Calculated properties

| Compound | Space group | Case | Functional | Electronic density of states near the Fermi level (within about 0.2 eV) [states/eV per atom] |
|---|---|---|---|---|
| Mg₃Ir₂PdIn₃(101̄0) | P6̄2m | film thickness 13.3 Å | DFT (PBEsol) | 0.422 |